Computed values

- trigonal CsHgScBr₆ (P312): r2SCAN+rVV10 quadrupole coupling size (Hg) 7.84 MHz, highest NQR line (Hg) 3.92 MHz
- tetragonal Be₂SnGeAs₄ (I-4): r²SCAN vibrational free energy (298 K) 5 meV/atom
- LuTa6Cl18 (R-3): r2SCAN+rVV10 electron density of states mass 12 m_e, effective density of conduction states at 300 K 1e+21 per cm³, hole density of states mass 9.8 m_e, effective density of valence states at 300 K 7.6e+20 per cm³
- L12 Ni₃Si (110) grown on α-V₃S (101): r2SCAN+rVV10 work of separation 4.35 J/m², shortest distance across 2.09 Å, contact potential 0.66 eV
- tetragonal AgTe₃ (I4/mmm): r2SCAN+rVV10 lowest plasmon 15.47 eV
- cubic Cu₃NbSe₄ (110) grown on tetragonal CdSiAs₂ (110): r2SCAN+rVV10 work of separation 0.64 J/m², interface dipole 1.46 eV
- orthorhombic IrSe₂ (iridium(IV) selenide) (Pnma): r²SCAN field gradient Vzz (Ir) 11.3 ×10²¹ V/m², field gradient's asymmetry (Ir) 0.68, quadrupole coupling size (Ir) 222 MHz, highest NQR line (Ir) 120 MHz
- YMn2Si2 (I4/mmm): r2SCAN + spin-orbit coupling orbital moments (spins along c, Mn) 0.020 μB, orbital moments (spins along a, Mn) 0.021 μB
- monoclinic Pd₂Pt₂Sn (C2/m): r²SCAN field gradient Vzz (Pt) 7.78 ×10²¹ V/m², field gradient's asymmetry (Pt) 0.93
- tetragonal CrNi₁₂Zn₃ (P4/mmm): r2SCAN + spin-orbit coupling orbital moments (spins along c, Cr) 0.010 μB, orbital moments (spins along a, Cr) 0.002 μB
- trigonal Fe₇ZnAl₄ (P-3m1): r²SCAN resistivity times mean free path along worst axis 13.8 ×10⁻¹⁶ Ω m², spin polarisation of current 87 %
- C12H8N2NaO8P (P-1): r2SCAN+rVV10 shifted to the HSE06 gap Abbe number 11
- Ba3Sr3Sb4As2 (P-62m): r2SCAN+rVV10 shifted to the HSE06 gap refractive index at 589 nm 3.16
- tetragonal Cr₂Mn₃Al (P4/mmm): r²SCAN (remark: elastically unstable) elastic constant (C11) 77.8 GPa
- orthorhombic NaAuUSe₃ (Cmcm): r2SCAN+rVV10 shifted to the HSE06 gap onset of direct absorption at 10 per μm 2.96 eV
- 2-MnP4 (P-1): HSE06 + spin-orbit coupling undoped conductivity over relaxation time (best conducting, 900 K) 0.0012 ×10¹⁸ per Ω m s, undoped conductivity over relaxation time (second, 900 K) 0.0010 ×10¹⁸ per Ω m s, undoped conductivity over relaxation time (third, 900 K) 0.00050 ×10¹⁸ per Ω m s
- tetragonal MnRhPd₂ (P4/mmm): r2SCAN + spin-orbit coupling magnetic anisotropy constant -0.32 MJ/m³, magnetic anisotropy energy -0.12 meV per magnetic atom
- rhombohedral Mg₂TiSnO₆ (R3): r²SCAN rms displacement along one axis at 298 K (Mg) 0.070 Å, rms displacement along one axis at 298 K (Ti) 0.057 Å, rms displacement along one axis at 298 K (Sn) 0.054 Å, rms displacement along one axis at 298 K (O) 0.069 Å
- hexagonal WMo₃Te₆Se₂ (P-6m2): r2SCAN + spin-orbit coupling (remark: The undoped crystal's own electrons and holes change the coefficient by 10 μV/K or more up to 10¹⁹ per cm³ at 600 K and up to 10²⁰ at 900 K, and the second set's often at heavier doping and lower temperature too. Those values, of which some even have their sign reversed, hang on the gap, and on giving electrons and holes the same relaxation time. r2SCAN usually makes a gap too narrow) undoped conductivity over relaxation time (c, 300 K) 7.2e-06 ×10¹⁸ per Ω m s
- tetragonal CaIr₄Zn₈ (I4/mmm): r²SCAN field gradient Vzz (Ir) -31.2 ×10²¹ V/m², field gradient's asymmetry (Ir) 0.15
- Ba5Pd2Sn (I4/mcm): r²SCAN field gradient Vzz (Pd) -7.22 ×10²¹ V/m², field gradient's asymmetry (Pd) 0.06, quadrupole coupling size (Pd) 115 MHz, highest NQR line (Pd) 34.6 MHz, field gradient Vzz (Sn) -0.74 ×10²¹ V/m², field gradient's asymmetry (Sn) 0.00
- cubic Ba₂TiSnO₆ (Fm-3m), Sn-on-Ba antisite defect (SnBa), in the growth environment that most promotes this defect: r2SCAN with HSE06 band edges (remark: further charges may be stable) formation energy with Fermi level at valence band top (charge +1) -0.27 eV, formation energy with Fermi level at valence band top (charge 0) 1.25 eV
- Hg₀.₁₂₅Zn₀.₈₇₅S₀.₅Te₀.₅/ZnSTe (31.25% Te) heterojunction on ZnSe(001): HSE06 + spin-orbit coupling (remark: the hole barrier from the first layer into the second missed its lab check) electron barrier from the first layer into the second 0.262 eV
- YScCo2Ge2 (P-3m1): r2SCAN + spin-orbit coupling orbital moments (spins along c, Y) -0.007 μB, orbital moments (spins along c, Sc) -0.008 μB, orbital moments (spins along c, Co) 0.050 μB, orbital moments (spins along a, Y) -0.016 μB, orbital moments (spins along a, Sc) -0.006 μB